First-principles data

HgCdTe2 (100) [P-4m2] [zincblende (110)]/Ba2HfS4 (001) [I4/mmm] junction
functional: r2SCAN+rVV10
W_sep: 0.293 J m-2
smallest cross-interface atomic separation: 2.60 Å
interface dipole: 1.21 eV

ZrO2 (110) [Pca21]/CdSe (110) [F-43m] junction
functional: r2SCAN+rVV10
W_sep: 0.762 J m-2
smallest cross-interface atomic separation: 2.20 Å
interface dipole: -1.06 eV

AgCuS (100) [Cmcm]/AgCd2GaS4 (010) [Pmn21] stack
functional: r2SCAN+rVV10 with HSE06 band edges
VBM of the film relative to the substrate: 0.904 eV
CBM of the film relative to the substrate: -0.193 eV

Au (100) [Fm-3m]/KAuO2 (010) [Pmmm] junction
functional: r2SCAN+rVV10
smallest cross-interface atomic separation: 3.33 Å
interface dipole: 2.14 eV

As2 Be2 Ca1 (P-3m1)
functional: HSE06 hybrid DFT
calculated band-gap energy: 1.26 eV

1L-BiOBr on a RuAl (110) electrode
functional: r2SCAN+rVV10
unrelaxed work of separation W_sep: 0.533 J m-2
interlayer spacing at the contact: 2.78 Å
work function Φ of the contact: 4.82 eV
vacuum level change (sheet-covered minus bare surface): -0.419 eV

Fm-3m Li2O(111) on R-3m Sb2Te3(0001)
functional: r2SCAN+rVV10
W_sep: 0.292 J m-2
smallest cross-interface atomic separation: 2.88 Å
interface dipole: -0.529 eV

ZrC (100) [Fm-3m]/W (100) [Im-3m] junction
functional: r2SCAN+rVV10
W_sep: 3.67 J m-2
smallest cross-interface atomic separation: 2.17 Å
contact potential difference: -0.272 eV